DFT results

A neutral vacancy on the N sublattice in CNTaTi [R3m, No. 160] (pure-element reservoirs, 28-atom supercell) was studied in DFT (PBEsol), where its energy of formation equals 2.23 eV. A neutral Ag-on-Li antisite (next to 8 Li) in Li3Ag [Fm-3m] (32-atom cell) was studied in DFT (PBEsol), where its DOS near E<sub>F</sub> (about ±0.4 eV) equals 0.366 states/eV per atom. A neutral vacancy on the N sublattice (site 2 of 8) in Ge<sub>3</sub>N<sub>8</sub>Si<sub>3</sub> [Pm, No. 6] (pure-element reservoirs, 28-atom supercell) was studied in SevenNet-0+D3(BJ) (machine-learned potential), where its energy of formation equals 3.12 eV. Sc incorporated on the Ta sublattice (site 2 of 2) in C<sub>4</sub>Ta<sub>3</sub>Ti [Pmmm, No. 47] (site fraction 1/12) was studied in DFT (PBE), where its a equals 3.148 Å, its length of lattice vector b equals 4.447 Å, its c equals 6.293 Å, its mean dopant–neighbour distance over the 6 closest atoms equals 2.264 Å and its volume change per atom equals 0.379 %. Within DFT (PBEsol), ramsdellite manganese dioxide (001) (9.2 Å thick film) (remark: not the ground state) is found to have an average nearest-neighbour interatomic distance of 1.854 Å, a height difference between the highest and lowest nuclei in the film of 8.798 Å and a minimum atomic pair distance r<sub>min</sub> of 1.772 Å. Within MACE-MPA-0 (machine-learned potential), Hg substituting for Sb in SbVS4 [P-6m2] (1 in 4) (remark: doubtful: it includes the strain energy of another functional's geometry) is found to have a ΔE<sub>sub</sub> of 1.51 eV. Within DFT (PBEsol), I<sub>2</sub>KNa (11-20) [R-3m, No. 166] (4.7 Å thick film) is found to have an EA of 1.97 eV. Within MACE-MPA-0 (machine-learned potential), CoPW [Pnma, No. 62] is found to have an atomic volume of 12.0 Å³/atom. Within DFT (PBEsol), bcc iron (110) [Im-3m, No. 229] (12.0 Å thick film) is found to have a DOS near E<sub>F</sub> (about ±0.2 eV) of 1.085 states/eV per atom, a spin polarization near the Fermi level of 20.11 % and a maximum local spin moment of 2.551 μB. Within r2SCAN meta-GGA, Ag<sub>3</sub>NbS<sub>3</sub>Te [R3m, No. 160] is found to have an atomic volume of 28.5 Å³/atom. Within DFT (PBEsol), Na substituting for K (8-fold site) in K3NbO8 [I-42m] (1 in 12) is found to have a theoretical widest band gap in the vicinity of the Fermi level of 2.810 eV and a theoretical occupied-unoccupied gap of 2.810 eV. Al<sub>2</sub>In<sub>3</sub>P<sub>4</sub>Sb (010) [Cm, No. 8] (4.1 Å thick film) was studied in DFT (PBE), where its theoretical E<sub>g</sub> equals 1.74 eV. Measurements on MgSe (rock salt, Fm-3m) find a density of 4.21 g/cm³. Within DFT (PBE), zinc-blende magnesium selenide [F-43m, No. 216] is found to have an a of 5.992 Å, a theoretical density of 3.188 g/cc, an average nearest-neighbour interatomic distance of 2.595 Å and a mean bond length at the Mg site for 4-fold coordination of 2.595 Å. Cu incorporated on the Co sublattice in CoPtSi<sub>4</sub> [P4/mmm, No. 123] (site fraction 1/4) was studied in DFT (PBEsol), where its DOS near E<sub>F</sub> (about ±0.4 eV) equals 0.217 states/eV per atom. Within DFT (PBEsol), CoFe<sub>3</sub> (100) [Pmma, No. 51] (4.0 Å thick film) is found to have a DOS near E<sub>F</sub> (about ±0.2 eV) of 1.085 states/eV per atom, a spin polarization near the Fermi level of -50.38 % and a maximum local spin moment of 2.703 μB. Within DFT (PBEsol), Hf incorporated on the K sublattice in Cu<sub>4</sub>KSe<sub>3</sub> [P4/mmm, No. 123] (site fraction 1/4) is found to have a DOS near E<sub>F</sub> (about ±0.4 eV) of 0.244 states/eV per atom.